Simulation summary

Task: estimate the r²SCAN result for the Y-Pd-Au compound YPd14Au in P4/mmm, no. 123.
Answer: volume-normalized absorption cross section of a small nanosphere in water (400–700 nm) 19 μm²/μm³ and volume-normalized absorption cross section of a small nanosphere in water (700–1350 nm) 3.5 μm²/μm³

Task: estimate the r2SCAN+rVV10 result for Th2GeSe in R-3m, no. 166.
Answer: volume-normalized absorption cross section of a small nanosphere in water (400–700 nm) 14 μm²/μm³ and volume-normalized absorption cross section of a small nanosphere in water (700–1350 nm) 16 μm²/μm³

Task: estimate the r²SCAN result for trititanium aluminide in I4/mmm, no. 139.
Answer: volume-normalized absorption cross section of a small nanosphere in water (400–700 nm) 14 μm²/μm³ and volume-normalized absorption cross section of a small nanosphere in water (700–1350 nm) 4.3 μm²/μm³

Task: estimate the r²SCAN result for the yttrium palladium phosphide YPd6P4 in P-6m2, no. 187.
Answer: volume-normalized absorption cross section of a small nanosphere in water (400–700 nm) 18 μm²/μm³ and volume-normalized absorption cross section of a small nanosphere in water (700–1350 nm) 6.4 μm²/μm³

Task: estimate the r²SCAN result for the Mg-Ni-Cu compound Mg5NiCu4 in P4/mmm, no. 123.
Answer: volume-normalized absorption cross section of a small nanosphere in water (400–700 nm) 15 μm²/μm³ and volume-normalized absorption cross section of a small nanosphere in water (700–1350 nm) 3.1 μm²/μm³

Q: What does r2SCAN+rVV10 give for La3YP4 in Cmmm?
A: The volume-normalized absorption cross section of a small nanosphere in water (400–700 nm) is 11 μm²/μm³ and the volume-normalized absorption cross section of a small nanosphere in water (700–1350 nm) is 4.7 μm²/μm³.

Task: estimate the r²SCAN result for the niobium nickel boride Nb2NiB3 in Fmmm, no. 69.
Answer: volume-normalized absorption cross section of a small nanosphere in water (400–700 nm) 11 μm²/μm³ and volume-normalized absorption cross section of a small nanosphere in water (700–1350 nm) 5.3 μm²/μm³

Task: estimate the r²SCAN result for CuAg5 in C2/m.
Answer: volume-normalized absorption cross section of a small nanosphere in water (400–700 nm) 43 μm²/μm³ and volume-normalized absorption cross section of a small nanosphere in water (700–1350 nm) 0.43 μm²/μm³

Q: What does r²SCAN give for the Sc-Mg-Pd compound Sc2MgPd9 in P4/mmm, no. 123?
A: The volume-normalized absorption cross section of a small nanosphere in water (400–700 nm) is 11 μm²/μm³ and the volume-normalized absorption cross section of a small nanosphere in water (700–1350 nm) is 7.4 μm²/μm³.

Q: What does r²SCAN give for the Zn-Al compound Zn2Al in P-3m1, no. 164?
A: The volume-normalized absorption cross section of a small nanosphere in water (400–700 nm) is 5.0 μm²/μm³ and the volume-normalized absorption cross section of a small nanosphere in water (700–1350 nm) is 0.92 μm²/μm³.

Q: What does r²SCAN give for the Sc-Sn compound Sc4Sn3 in I-43d, no. 220?
A: The volume-normalized absorption cross section of a small nanosphere in water (400–700 nm) is 16 μm²/μm³ and the volume-normalized absorption cross section of a small nanosphere in water (700–1350 nm) is 5.0 μm²/μm³.

Q: What does r²SCAN give for the Nb-Mo-Rh-Pt compound NbMoRhPt in Pmmm, no. 47?
A: The volume-normalized absorption cross section of a small nanosphere in water (400–700 nm) is 8.5 μm²/μm³ and the volume-normalized absorption cross section of a small nanosphere in water (700–1350 nm) is 3.8 μm²/μm³.